First-principles data

We ran r2SCAN on the (110) orthorhombic Ta$_{2}$CN surface in Cmc2$_{1}$ (8.2 Å slab) and found that its mean nearest-neighbour (NN) spacing is 2.140 angstrom, its slab thickness between the outermost nuclei is 7.158 angstrom and its closest atom–atom distance is 2.048 angstrom.

When the (001) surface of ScIrGa in Pnma (7.5 Å film) is calculated with r2SCAN, the mean nearest-neighbour (NN) spacing is 2.521 angstrom, the slab thickness between the outermost nuclei is 6.463 angstrom and the closest atom–atom distance is 2.385 angstrom.

We ran HSE06 on the (11$\bar{2}$0) trigonal Cs$_{2}$Y$_{2}$S$_{3}$Te surface in P3m1 (4.1 Å slab) and found that its mean nearest-neighbour (NN) spacing is 2.864 angstrom, its slab thickness between the outermost nuclei is 3.063 angstrom and its closest atom–atom distance is 2.573 angstrom.

We ran HSE06 on the (100) orthorhombic CdZn$_{4}$SeTe$_{4}$ surface in Imm2 (4.3 Å slab) and found that its mean nearest-neighbour (NN) spacing is 2.531 angstrom, its slab thickness between the outermost nuclei is 3.170 angstrom and its closest atom–atom distance is 2.420 angstrom.